According to DFT-HSE06, an O-site vacancy next to substitutional C on the O site in α-Al₂O₃ (R3̄c, No. 167) (total magnetization (μB): 1 for q = -1, 0 for q = -2, metastable minimum for q = -2) has a double acceptor level (-/2-) above Ev of 5.42 eV and a double acceptor level (-/2-) below Ec of 2.69 eV. At the DFT-HSE06 level, vanadium (V, which isn't a vacancy) on Al's site in wurtzite AlN (P63mc) (net spin 0 μB at charge +2 and 1 μB at charge +1) shows a double donor level (2+/+) above Ev of 1.34 eV and a double donor level (2+/+) below Ec of 4.25 eV. At the HISS level, a N-site vacancy next to substitutional As on the N site in wurtzite GaN (total magnetization (μB): 0 for q = +1, 1 for q = 0, metastable minimum for q = +1) (remark: this method missed its lab check) shows a donor level (+/0) above Ev of 3.11 eV and a donor level (+/0) below Ec of 0.95 eV. At the r2SCAN+rVV10 on r2SCAN geometries level, one additional Ni atom in an amorphous SiO₂ network carrying one OH group per six Si atoms (cell average, taking the minimum-energy configuration from each cell) (remark: not checked against measurements; the glass is a bond-switching model) shows a double donor level (2+/+) above Ev of 1.91 eV, a donor level (+/0) above Ev of 3.36 eV and an acceptor level (0/-) above Ev of 4.96 eV. At the HSE06 + a hydrogenic model with r2SCAN's band mass level, interstitial Na in Bi3SbTe6 (R-3m) (an ordered alloy) (remark: a lower state may be missing; spin-orbit coupling matters here, and is left out; this method missed its lab check) shows a donor level (+/0) above Ev of 0.72 eV and a donor level (+/0) below Ec of 0.00 eV. At the DFT-HSE06 level, Sb on Se's site in Ge4Se3S (P-1) (an ordered alloy, on the 2i site with 3 Ge neighbours at a mean 2.57 Å) (remark: may be too deep; not checked against measurements) shows an acceptor level (0/-) above Ev of 0.36 eV and an acceptor level (0/-) below Ec of 1.10 eV. According to DD-r2SCAN, a zirconium–oxygen divacancy in HfZrO₄ (Pc, No. 7) (at an O site coordinated by 1 Hf and 2 Zr (mean distance 2.11 Å), magnetic moment 0 μB in charge state -2 and 1 μB in charge state -3) has a triple acceptor level (2-/3-) above Ev of 5.37 eV and a triple acceptor level (2-/3-) below Ec of 0.96 eV. According to HISS, substitutional B on the Be site in bromellite (BeO) (total magnetization (μB): 0 for q = -3, 1 for q = -4, metastable minimum for q = -3) (remark: the same atoms are lower as another defect; an unsure charge correction; this method missed its lab check) has a transition level (3-/4-) above Ev of 9.09 eV and a transition level (3-/4-) below Ec of 1.76 eV.